First-principles data

## schafarzikite-type ZnSb$_{2}$O$_{4}$
r2SCAN meta-GGA results
mean linear CTE at room temperature: 9.8 ×10⁻⁶ K⁻¹
average linear thermal expansion coefficient between 300 and 1000 K: 10.9 ×10⁻⁶ K⁻¹
α$_{L}$ (full QHA, 300 K): 10.5 ×10⁻⁶ K⁻¹
Gruneisen constant at room temperature: 0.70
isochoric temperature derivative of pressure at room temperature: 1.5 MPa/K
volumetric expansion from zero-point vibrations relative to the static lattice: 0.64 % of volume

## AuAsS (space group Pca2$_{1}$, no. 29), conduction-band electrons
HSE06 with spin–orbit coupling results
(S²σ/τ)_max at room temperature subject to abs(S) ≥ 100 μV/K: 5.1 ×10¹⁰ W/(m K² s)
(S²σ/τ)_max at T = 600 K subject to abs(S) ≥ 100 μV/K: 20 ×10¹⁰ W/(m K² s)

## Gd$_{5}$Y$_{11}$O$_{24}$ (space group P1, no. 1)
r2SCAN meta-GGA results
distance between the nearest yttrium and oxygen atoms: 2.25 Å
distance between the nearest gadolinium and oxygen atoms: 2.27 Å

## KPrF$_{4}$ (space group Pnma, no. 62), absolute temperature 300 K
r2SCAN meta-GGA results
frequency below which phonons contribute 50% of κ$_{L}$: 55 cm-1
frequency below which phonons contribute 90% of κ$_{L}$: 141 cm-1